## Hg3SSe2 [Cm], indium atom occupying a mercury lattice site (next to 1 S and 3 Se), on 1 of 18 sublattice sites
LDA results
remark: doubtful: it includes the strain energy of another functional's geometry
ΔE_sub: -0.41 eV

## Sr2Mg5Si3 [Cmm2]
r2SCAN+SOC results
average DOS within approximately ±0.4 eV of the Fermi level: 0.245 states/eV per atom

## Ti5Cu [Cmmm]
PBEsol results
formation energy: 0.02 eV atom⁻¹

## MgHfPt2Sb2 [I-42d]
PET-MAD-S 1.6 (machine-learned potential) results
remark: without LO-TO splitting
highest-frequency Γ mode without LO–TO splitting: 230 1/cm

## Rh8Ni [I4/mmm], (001) surface, 3.8 Å film
HSE06 results
remark: doubtful: it includes the strain energy of another functional's geometry
surface energy: 2.55 J/m^2

## ZrWS3Se [Pm]
rev-vdW-DF2 results
average DOS within approximately ±0.4 eV of the Fermi level: 0.512 states/eV per atom

## Tl2ReCl6 [Fm-3m]
HISS results
remark: not the ground state
calculated band gap Eg: 3.53 eV

## In5Sn3 [P4/mmm]
PBEsol results
average DOS within approximately ±0.4 eV of the Fermi level: 0.466 states/eV per atom

## AlSe [P63mc], Br substituting for Se (site 4 of 4), 1 in 24
rVV10 results
remark: doubtful: the moment doesn't fit the electron count, so bands are partly filled on this k-mesh
net spin magnetisation per cell: 0.625 Bohr magnetons
maximum site-projected spin moment: 0.025 Bohr magnetons

## OsBiSe [P21/c], (010) surface, 6.4 Å film
TPSS results
electron affinity (EA): 4.28 eV

## SrMg4La [F-43m], neutral O interstitial, 24-atom cell
r2SCAN results
average DOS within approximately ±0.4 eV of the Fermi level: 0.716 states/eV per atom

## Ta5W2 [R-3m]
HISS results
average DOS within approximately ±0.2 eV of the Fermi level: 0.630 states/eV per atom

## RbK2H2F [I4/mmm], neutral H vacancy, 30-atom cell
PBEsol results
net spin magnetisation per cell: 1 Bohr magnetons
maximum site-projected spin moment: 0.019 Bohr magnetons

## CaPd2GeSi [I4mm]
HSEsol+SOC results
average DOS within approximately ±0.2 eV of the Fermi level: 0.418 states/eV per atom

## LiSrAs [Pnma], (010) surface plane, film thickness 4.5 Å
BEEF-vdW results
electron affinity (EA): 2.81 eV

## PdNi5 [P-6m2], (11-20) surface, 7.6 Å film
HISS results
total magnetic moment per atom: 0.79 μ_B/atom